DFT (LDA) gives As at the P position (AsP) in YNiP<sub>2</sub> (space group I-4m2) (1/18 substitution) a mean density of states in a window of roughly ±0.4 eV centred on E<sub>F</sub> of 0.341 states/eV per atom.

HSE12 gives neutral O in an interstitial position (O<sub>i</sub>) in MgAgF<sub>4</sub> (space group P2<sub>1</sub>/c) (24-atom host supercell) a mean density of states in a window of roughly ±0.4 eV centred on E<sub>F</sub> of 0.094 states/eV per atom.

DFT-PBEsol gives neutral H in an interstitial position (H<sub>i</sub>) in CaPtPb<sub>2</sub>O<sub>6</sub> (space group Cmmm) (30-atom host supercell) a mean density of states in a window of roughly ±0.4 eV centred on E<sub>F</sub> of 0.120 states/eV per atom.

hybrid DFT (HSE06) predicts that A15 Nb<sub>3</sub>Pt (space group Pm-3n) has a mean density of states in a window of roughly ±0.4 eV centred on E<sub>F</sub> of 0.883 states/eV per atom.

HISS gives As at the Ge position (AsGe) in Ba<sub>5</sub>Ge<sub>2</sub>Bi (space group Fmmm) (1/8 substitution) a mean density of states in a window of roughly ±0.4 eV centred on E<sub>F</sub> of 0.302 states/eV per atom.

r2SCAN+SOC predicts that Y<sub>4</sub>CTe<sub>2</sub> (space group P-1) has a mean density of states in a window of roughly ±0.4 eV centred on E<sub>F</sub> of 0.602 states/eV per atom.

vdW-DF-C09 gives Nb<sub>2</sub>CrFe<sub>3</sub> (space group R-3m) a mean density of states in a window of roughly ±0.4 eV centred on E<sub>F</sub> of 1.330 states/eV per atom.

DFT-PBEsol predicts that a neutral Ru antisite on the Mo site (RuMo) in WMo<sub>2</sub>Ru<sub>5</sub> (space group Fmm2) (32-atom host supercell) has a mean density of states in a window of roughly ±0.4 eV centred on E<sub>F</sub> of 0.840 states/eV per atom.

mBEEF predicts that a neutral vacancy on the S sublattice (VS) in Sc<sub>2</sub>TeS (space group R3m) (28-atom host supercell) has a mean density of states in a window of roughly ±0.4 eV centred on E<sub>F</sub> of 0.466 states/eV per atom.

WC gives Ga at the In position (GaIn) (next to 4 In and 8 Ti) in Ti<sub>5</sub>In<sub>3</sub> (space group Cmmm) (1/12 substitution) a mean density of states in a window of roughly ±0.4 eV centred on E<sub>F</sub> of 1.231 states/eV per atom.

DFT-PBEsol predicts that a neutral vacancy on the vanadium sublattice (v<sub>V</sub>) (site 3 of 3) in V<sub>3</sub>Ta<sub>2</sub>NbC<sub>6</sub> (space group P4mm) (48-atom host supercell) has a mean density of states in a window of roughly ±0.4 eV centred on E<sub>F</sub> of 0.422 states/eV per atom.

DFT (r2SCAN) predicts that Zr on a lattice site (ZrAg) (site 1 of 2) in 4H-Ag (1/36 substitution) has a mean density of states in a window of roughly ±0.4 eV centred on E<sub>F</sub> of 0.317 states/eV per atom.

r2SCAN+D3(BJ)-ATM gives a neutral Cu antisite on the S site (CuS) in LaCu<sub>2</sub>Bi<sub>2</sub>S<sub>2</sub>O<sub>4</sub> (space group I4/mmm) (33-atom host supercell) a mean density of states in a window of roughly ±0.4 eV centred on E<sub>F</sub> of 0.313 states/eV per atom.

DFT (r2SCAN) gives a neutral vacancy on the Sb sublattice (VSb) (next to 1 B) in In<sub>4</sub>BSb<sub>5</sub> (space group Cm) (30-atom host supercell) a mean density of states in a window of roughly ±0.4 eV centred on E<sub>F</sub> of 0.172 states/eV per atom.

r2SCAN+rVV10 predicts that V substituting for Nb in NbW2S3Se3 (space group P3m1) (1 in 4) has a mean density of states in a window of roughly ±0.4 eV centred on E<sub>F</sub> of 0.127 states/eV per atom, an electron spin polarization in an energy window around E<sub>F</sub> of -36.31 %, a net μ<sub>spin</sub> per cell of 3.549 μB and a maximum spin magnetic moment on a single atom of 1.349 μB.

r2SCAN+SOC gives Ta<sub>4</sub>V<sub>4</sub>GaGe<sub>3</sub> (space group P2/m) a mean density of states in a window of roughly ±0.4 eV centred on E<sub>F</sub> of 0.650 states/eV per atom and a mixing energy relative to TaVGa and TaVGe in the Imma structure of -10.1 meV atom⁻¹.

SG4 predicts that F substituting for O in Hf3O (space group P6322) (1 in 6) has a mean density of states in a window of roughly ±0.4 eV centred on E<sub>F</sub> of 0.546 states/eV per atom.

WC gives Ba at the Sr position (BaSr) in Sr<sub>2</sub>TiPd<sub>3</sub>As<sub>4</sub> (space group P-4m2) (x_Ba = 25%) a mean density of states in a window of roughly ±0.4 eV centred on E<sub>F</sub> of 0.503 states/eV per atom.

DFT-PBEsol gives Sn at the Ir position (SnIr) in Hf<sub>2</sub>ZrIrN (space group Cmcm) (1/6 substitution) a mean density of states in a window of roughly ±0.4 eV centred on E<sub>F</sub> of 0.575 states/eV per atom.

r2SCAN+SOC gives Rb2LaOsO6 (space group Fm-3m) a mean density of states in a window of roughly ±0.4 eV centred on E<sub>F</sub> of 0.409 states/eV per atom.

DFT (r2SCAN) predicts that Sn7Ge4Si (space group P3m1) has a mean density of states in a window of roughly ±0.4 eV centred on E<sub>F</sub> of 0.093 states/eV per atom.

hybrid DFT (HSE06) predicts that As at the Sb position (AsSb) in TiCu<sub>2</sub>Sb (space group P4/mmm) (1/8 substitution) has a mean density of states in a window of roughly ±0.4 eV centred on E<sub>F</sub> of 0.349 states/eV per atom.

hybrid DFT (HSE06) predicts that Si substituting for P (4-fold site) in Sr3Ag2Zn2P4 (space group P-3m1) (1 in 16) has a mean density of states in a window of roughly ±0.4 eV centred on E<sub>F</sub> of 0.079 states/eV per atom.

DFT (r2SCAN) gives In at the Si position (InSi) in Fe<sub>3</sub>Al<sub>2</sub>Si (space group P-3m1) (1/9 substitution) (remark: doubtful) a mean density of states in a window of roughly ±0.4 eV centred on E<sub>F</sub> of 0.533 states/eV per atom, an electron spin polarization in an energy window around E<sub>F</sub> of -27.03 %, a net μ<sub>spin</sub> per cell of 16.21 μB and a maximum spin magnetic moment on a single atom of 1.831 μB.

hybrid DFT (HSE06) gives A15 Mo<sub>3</sub>Pt (space group Pm-3n) a mean density of states in a window of roughly ±0.4 eV centred on E<sub>F</sub> of 0.821 states/eV per atom.

DFT (r2SCAN) predicts that Ta6Mo2W3Co (space group Immm) has a mean density of states in a window of roughly ±0.4 eV centred on E<sub>F</sub> of 0.609 states/eV per atom, a modulus of rigidity (Hill average) of 100.7 GPa, a modulus of elasticity (Hill average) of 265.8 GPa, a mixing energy relative to Ta<sub>6</sub>Mo<sub>5</sub>Co and Ta<sub>6</sub>W<sub>5</sub>Co in the Immm structure of 7.558 meV atom⁻¹, a Poisson's ratio (Hill) of 0.320 and an aggregate compressional wave velocity V<sub>P</sub> of 4.879 km s⁻¹.

DFT (r2SCAN) gives P at the As position (PAs) in Th3P4-type Pa<sub>3</sub>As<sub>4</sub> (1/16 substitution) a mean density of states in a window of roughly ±0.4 eV centred on E<sub>F</sub> of 1.652 states/eV per atom.

hybrid DFT (HSE06) predicts that AuAg<sub>2</sub>Sn (space group P4/mmm) has a mean density of states in a window of roughly ±0.4 eV centred on E<sub>F</sub> of 0.257 states/eV per atom.

DFT (r2SCAN) gives In substituting for Bi in Ni5GaBi (space group P4/mmm) (1 in 4) a mean density of states in a window of roughly ±0.4 eV centred on E<sub>F</sub> of 0.776 states/eV per atom.

DFT (r2SCAN) predicts that Ba<sub>2</sub>ZrFeO<sub>6</sub> (space group I4/mmm) has a mean density of states in a window of roughly ±0.4 eV centred on E<sub>F</sub> of 0.164 states/eV per atom, an electron spin polarization in an energy window around E<sub>F</sub> of 98.52 % and a maximum spin magnetic moment on a single atom of 3.464 μB.

HISS gives Ti<sub>2</sub>InS (space group R3m) a mean density of states in a window of roughly ±0.4 eV centred on E<sub>F</sub> of 0.538 states/eV per atom.

DFT (LDA) predicts that a neutral Sc-on-Mg antisite in MgLa5Sc2 (space group I4mm) (32-atom cell) has a mean density of states in a window of roughly ±0.4 eV centred on E<sub>F</sub> of 1.350 states/eV per atom.